DFT results

## clean ruthenium (0001) versus OH-terminated amorphous SiO2 (4.1 OH/nm²), initial uptake of tricarbonyl(trimethylenemethane)ruthenium after the inhibitor 2,2,6,6-tetramethyl-3,5-heptanedione (enol) (100 Pa; a full layer wherever it stays), precursor gas at 10 Pa
transition-state theory on rev-vdW-DF2//r2SCAN+rVV10 (no better than guessing on published processes) results
remark: this method missed its lab check on sticking probabilities; first steps on ideal surfaces, not a film's selectivity; one patch of a glass that a learned potential made; the reference surface relaxed to a lower form; the slab has a lower form; this approach missed its lab check on selectivity; uptake on Ru(0001) is rough; uptake on SiO2 is rough
log10(R_Ru(0001)/R_SiO2) for uptake at 150 °C: -15.6